Simulation summary

compound & method & remark & result \\
\hline
c-[C(CH2CH3)CH(O)CHCHCHCH]* + O* → c-[C(CH2CH2)CH(O)CHCHCHCH]* + OH* on Ru(10-11) & harmonic transition-state theory on optB88-vdW//rev-vdW-DF2 & the same calculation in rev-vdW-DF2 missed its lab check on barriers & log10(k_f/s⁻¹) at 200 °C, per site at unit coverages -2.1; log10(k_f/s⁻¹) at 300 °C, per site at unit coverages 0.4; log10(k_f/s⁻¹) at 400 °C, per site at unit coverages 2.1; 300 °C reverse rate constant per site at unit coverages, log10(k/s⁻¹) 3.7 \\
the reaction MoCp2* + O* → Mo(cyclo[CCHCHCHCH])(Cp)* + OH* on Mo(111) & harmonic transition-state theory on rev-vdW-DF2 & this method missed its lab check on barriers & log10(k_f/s⁻¹) at 200 °C, per site at unit coverages 2.7; log10(k_f/s⁻¹) at 300 °C, per site at unit coverages 4.6; log10(k_f/s⁻¹) at 400 °C, per site at unit coverages 5.9 \\